First-principles data

Calculations on TaV2Pd9 [P-3m1] with HSE06 (remark: doubtful) yield a ΔE<sub>mix</sub> vs. Pm-3m VPd<sub>3</sub> and Pm-3m TaPd<sub>3</sub> of -132.4 meV atom⁻¹.